Within r2SCAN ΔSCF on r2SCAN+rVV10 geometries, a surface Mo atom (bonded to 2 O and 10 Mo, and to N of the adsorbate; 1.0 Å below the adsorbate-free surface's top heavy atom) beside intact adsorbed HfCp(NMe2)3 on O(2×1)/Mo(110) with threefold-hollow adsorption at θ_O = 0.5 (surface concentration Γ = 0.89 nm⁻²) (remark: its lab check passed, but had no case like this; at best metastable, as a reacted form is lower) is found to have a core-level Mo 3d5/2 binding energy (from the Fermi level, calibrated to one measured line) of 228.39 eV, a core-level Mo 3d5/2 binding-energy shift (relative to the substrate's own line) of 0.49 eV, an initial-state part of the Mo 3d5/2 shift (relative to the substrate's own line) of 0.53 eV and a final-state (screening) part of the Mo 3d5/2 shift (relative to the substrate's own line) of -0.04 eV.